Calculated properties

## rhombohedral In₅NP₂As₂ (space group R3m), at 2 GPa
r2SCAN results
minimum optical phonon frequency ω_min at the Γ point (imaginary modes negative): 31.53 cm^-1

## tetragonal cesium calcium chloride (space group P4/mbm)
PBEsol results
minimum optical phonon frequency ω_min at the Γ point (imaginary modes negative): 21.44 cm^-1
mean electronic dielectric constant ε∞: 2.848
static refractive index n(0) averaged over directions: 1.688
birefringence Δn (ne − no): 0.002
experimental value: CsCaCl3 (Pm-3m): refractive index 1.603 (at 589 nm)

## rhombohedral MgCd₄S₃Te₂ (space group R3m), on the lattice of MgZn4S3Te2
r2SCAN results
minimum optical phonon frequency ω_min at the Γ point (imaginary modes negative): -33.03 cm^-1

## trigonal silver aluminum telluride (space group P3m1)
MACE-MPA-0+D3(BJ) (machine-learned potential) results
minimum optical phonon frequency ω_min at the Γ point (imaginary modes negative): 55.89 cm^-1

## orthorhombic La₂NiZn intermetallic (space group Amm2), +3% biaxial strain in the (001) plane
HISS results
minimum optical phonon frequency ω_min at the Γ point (imaginary modes negative): 45.19 cm^-1

## trigonal Cd₃ZnS₃Te (space group P3m1), +3% biaxial strain in the (0001) plane, other dimensions held
r2SCAN results
minimum optical phonon frequency ω_min at the Γ point (imaginary modes negative): 28.06 cm^-1

## tetragonal CaTiIr₂ intermetallic (space group P4/mmm)
PBEsol results
minimum optical phonon frequency ω_min at the Γ point (imaginary modes negative): 86.16 cm^-1
basal-plane resistivity due to electron-phonon scattering at 300 K: 5.725 micro-ohm cm
phonon contribution to the c-axis resistivity at 300 K: 4.713 micro-ohm cm
electron-phonon coupling constant λ: 0.132
electron mean free path at 300 K: 25.54 nm

## rhombohedral lithium tantalum oxide Li₇TaO₆ (space group R3), -1.2% biaxial strain in the (0001) plane
PBEsol results
minimum optical phonon frequency ω_min at the Γ point (imaginary modes negative): 189.5 cm^-1
mean electronic dielectric constant ε∞: 3.488
static refractive index n(0) averaged over directions: 1.868
birefringence Δn (ne − no): 0.057